Calculations on a substitutional cobalt impurity at the silicon site (Co_Si) in 4H-SiC (4H host, defect with net charge +1 on the hexagonal silicon lattice site) with HSE06 (remark: from a small supercell, whose images affect the defect strongly) yield an on-site IFC of Co (softest axis) of 22.4 eV/Å², an on-site IFC of Co (intermediate axis) of 22.4 eV/Å² and an on-site spring constant k_max of cobalt in the direction of greatest stiffness of 22.5 eV/Å².
Calculations on a substitutional cobalt impurity at the gallium site (Co_Ga) in monoclinic Ga2O3 (Ga_oct site, q = 0) with r2SCAN yield an on-site IFC of Co (softest axis) of 25.1 eV/Å², an on-site IFC of Co (intermediate axis) of 28.9 eV/Å² and an on-site spring constant k_max of cobalt in the direction of greatest stiffness of 29.2 eV/Å².